Simulation summary

Within r²SCAN, HfTiC (#69) (cell parameters taken from HfMoC) is found to have a density of states N(E) averaged over approximately EF ± 0.2 eV of 0.539 states/eV per atom, a polarization-averaged intraband plasma energy of 4.326 eV and a bulk resistivity × MFP, directional mean of 11.97 10⁻¹⁶ Ω m². Within LDA, MoNiAl2 (P4/mmm) is found to have a density of states N(E) averaged over approximately EF ± 0.2 eV of 0.633 states/eV per atom and an average band velocity magnitude at EF of 2.524 10⁵ m/s.